Simulation summary

Calculations on an inhibitor layer of 1,3-dimethylimidazol-2-ylidene (bound by IMe → C5H7N2* + ½ H2) on bare Ru(0001) surface (1.57 nm² supercell) with rev-vdW-DF2//r2SCAN+rVV10 (remark: r2SCAN+rVV10 missed its lab check on layers' densities and losses; its electronic state is in doubt) yield a mean reaction energy of the molecules added between 3.8 and 4.4 per nm² of 1.14 eV.

Calculations on an ordered monolayer of the thiol C8H18S (R-SH → RS* + H*, R = octyl, H* on a surface anion) on unmodified HfO₂(-111) in the monoclinic phase with rev-vdW-DF2 (remark: not checked against measurements; a small difference, which magnifies errors; at one density or more, protons moved, so the layer isn't quite the equation's product) yield a ΔE per added molecule (2.29 → 4.58 molecules/nm², ΔE < 0 favorable) of -1.3 eV.

With rev-vdW-DF2, we obtain for an ordered monolayer of the carboxylic acid C7H6O2 (R-COOH → RCOO* + H*, R = phenyl, H* on a surface anion) on pristine anatase TiO₂(101) (remark: not checked against measurements; a small difference, which magnifies errors) a ΔE per added molecule (2.58 → 3.45 molecules/nm², ΔE < 0 favorable) of -1.7 eV.

Calculations on an ordered monolayer of the carboxylic acid C19H38O2 (R-COOH → RCOO* + ½ H2, R = octadecyl) on bare Ir(111) with optB88-vdW on rev-vdW-DF2 geometries (remark: not checked against measurements; a thicker slab probably binds a little more strongly; a small difference, which magnifies errors) yield a ΔE per added molecule (3.93 → 4.49 molecules/nm², ΔE < 0 favorable) of -3.5 eV and a ΔE per added molecule (4.49 → 5.24 molecules/nm², ΔE < 0 favorable) of -1.4 eV.

Calculations on an inhibitor layer of 1,3-dimethylimidazol-2-ylidene (bound by IMe + H* → C5H9N2*) on methyl-terminated amorphous SiO₂ with residual OH (2.8 Si-CH₃ and 1.4 OH per nm²), a model of SiOCH (1.45 nm² supercell) with r2SCAN+rVV10 (remark: this method missed its lab check on layers' densities and losses; one more molecule would fit; one patch of a glass that a learned potential made; the slab may have a lower form; this layer may not form) yield a mean reaction energy of the molecules added between 0 and 0.7 per nm² of -1.60 eV and a mean reaction energy of the molecules added between 0.7 and 1.4 per nm² of -0.90 eV.

With optB88-vdW//r2SCAN+rVV10, we obtain for an inhibitor layer of benzaldehyde (bound by benzaldehyde → C7H5O* + ½ H2) on bare Mo(110) surface (1.54 nm² supercell) (remark: r2SCAN+rVV10 missed its lab check on layers' densities and losses) a mean reaction energy of the molecules added between 0 and 0.7 per nm² of -3.48 eV, a mean reaction energy of the molecules added between 0.7 and 1.3 per nm² of -3.33 eV, a mean reaction energy of the molecules added between 1.3 and 2 per nm² of -3.15 eV and a mean reaction energy of the molecules added between 2 and 2.6 per nm² of -1.78 eV.

Calculations on an ordered monolayer of the thiol C2H6S (R-SH → RS* + ½ H2, R = ethyl) on pristine W(110) with r2SCAN+rVV10 on rev-vdW-DF2 geometries (remark: not checked against measurements; a small difference, which magnifies errors) yield a ΔE per added molecule (3.54 → 4.04 molecules/nm², ΔE < 0 favorable) of -2.5 eV and a ΔE per added molecule (4.04 → 4.72 molecules/nm², ΔE < 0 favorable) of -2.6 eV.

Calculations on an inhibitor layer of methanesulfonic acid (bound by MeSO3H → CH3SO3* + ½ H2) on bare Cu(111) surface (1.48 nm² supercell) with r2SCAN+rVV10 (remark: this method missed its lab check on layers' densities and losses) yield a mean reaction energy of the molecules added between 0 and 0.7 per nm² of -1.39 eV, a mean reaction energy of the molecules added between 0.7 and 1.3 per nm² of -1.31 eV, a mean reaction energy of the molecules added between 1.3 and 2 per nm² of -1.28 eV, a mean reaction energy of the molecules added between 2 and 2.7 per nm² of -1.29 eV, a mean reaction energy of the molecules added between 2.7 and 3.4 per nm² of -1.38 eV and a mean reaction energy of the molecules added between 3.4 and 4 per nm² of -1.36 eV.

With r2SCAN+rVV10, we obtain for an inhibitor layer of methoxytrimethylsilane (bound by SiMe3(OMe) → SiC4H11O* + ½ H2) on bare TiN(100) slab (1.78 nm² supercell) (remark: this method missed its lab check on layers' densities and losses; its electronic state is in doubt; this layer may not form) a mean reaction energy of the molecules added between 0 and 0.6 per nm² of -0.85 eV, a mean reaction energy of the molecules added between 0.6 and 1.1 per nm² of -0.96 eV, a mean reaction energy of the molecules added between 1.1 and 1.7 per nm² of -0.99 eV, a mean reaction energy of the molecules added between 1.7 and 2.2 per nm² of -1.06 eV and a mean reaction energy of the molecules added between 2.2 and 2.8 per nm² of -0.13 eV.

With HSE06-D3(BJ)//r2SCAN+rVV10, we obtain for an inhibitor layer of FC6H4NH2 (bound by FC6H4NH2 + OH* → C6H5NF* + H2O) on amorphous Al₂O₃ surface bearing 7.2 OH groups per nm² (1.11 nm² supercell) (remark: r2SCAN+rVV10 missed its lab check on layers' densities and losses; one patch of a glass that a learned potential made; the slab has a lower form) a mean reaction energy of the molecules added between 0 and 0.9 per nm² of -0.12 eV, a mean reaction energy of the molecules added between 0.9 and 1.8 per nm² of -0.13 eV and a mean reaction energy of the molecules added between 1.8 and 2.7 per nm² of 0.04 eV.

With r2SCAN+rVV10, we obtain for an inhibitor layer of 3-hexyne (bound by hexyne → C6H9* + H*) on bare TiSi₂ (C54) (001) (1.57 nm² supercell) (remark: this method missed its lab check on layers' densities and losses; the slab has a lower form) a mean reaction energy of the molecules added between 0 and 0.6 per nm² of -2.65 eV, a mean reaction energy of the molecules added between 0.6 and 1.3 per nm² of -2.40 eV, a mean reaction energy of the molecules added between 1.3 and 1.9 per nm² of -2.23 eV, a mean reaction energy of the molecules added between 1.9 and 2.6 per nm² of -2.23 eV and a mean reaction energy of the molecules added between 2.6 and 3.2 per nm² of -0.39 eV.

Calculations on an inhibitor layer of benzaldehyde (bound by benzaldehyde + H* → C7H7O*) on a-Si₃N₄ slab terminated by NH₂ (4.3 nm⁻²) and NH (4.3 nm⁻²) (1.16 nm² supercell) with ωB97M-V//r2SCAN+rVV10 (remark: r2SCAN+rVV10 missed its lab check on layers' densities and losses; one patch of a glass that a learned potential made; the slab has a lower form; this layer may not form) yield a mean reaction energy of the molecules added between 0 and 0.9 per nm² of -1.10 eV, a mean reaction energy of the molecules added between 0.9 and 1.7 per nm² of -1.04 eV, a mean reaction energy of the molecules added between 1.7 and 2.6 per nm² of -0.96 eV, a mean reaction energy of the molecules added between 2.6 and 3.4 per nm² of -1.07 eV, a mean reaction energy of the molecules added between 3.4 and 4.3 per nm² of -0.97 eV and a mean reaction energy of the molecules added between 4.3 and 5.2 per nm² of 0.30 eV.

With rev-vdW-DF2//r2SCAN+rVV10, we obtain for an inhibitor layer of acetic acid (bound by AcOH + H* → C2H3O2* + H2) on H-terminated Si(100)-(2×1), one H per surface dimer atom (1.18 nm² supercell) (remark: r2SCAN+rVV10 missed its lab check on layers' densities and losses; this layer may not form) a mean reaction energy of the molecules added between 0 and 0.8 per nm² of -0.71 eV, a mean reaction energy of the molecules added between 0.8 and 1.7 per nm² of -0.76 eV, a mean reaction energy of the molecules added between 1.7 and 2.5 per nm² of -0.74 eV, a mean reaction energy of the molecules added between 2.5 and 3.4 per nm² of -0.81 eV, a mean reaction energy of the molecules added between 3.4 and 4.2 per nm² of -0.68 eV and a mean reaction energy of the molecules added between 4.2 and 5.1 per nm² of -0.73 eV.

With optB88-vdW on rev-vdW-DF2 geometries, we obtain for an ordered monolayer of the thiol C12H26S (R-SH → RS* + ½ H2, R = dodecyl) on pristine Ta(110) (remark: not checked against measurements; a small difference, which magnifies errors) a ΔE per added molecule (3.72 → 4.35 molecules/nm², ΔE < 0 favorable) of -3.7 eV and a ΔE per added molecule (4.35 → 5.21 molecules/nm², ΔE < 0 favorable) of -3.3 eV.

Calculations on an inhibitor layer of aniline (bound by aniline → C6H6N* + ½ H2) on bare Co(0001) (1.47 nm² cell) with rev-vdW-DF2//r2SCAN+rVV10 (remark: r2SCAN+rVV10 missed its lab check on layers' densities and losses) yield a mean reaction energy of the molecules added between 0 and 0.7 per nm² of -1.46 eV, a mean reaction energy of the molecules added between 0.7 and 1.4 per nm² of -1.13 eV, a mean reaction energy of the molecules added between 1.4 and 2 per nm² of -0.98 eV and a mean reaction energy of the molecules added between 2 and 2.7 per nm² of -0.35 eV.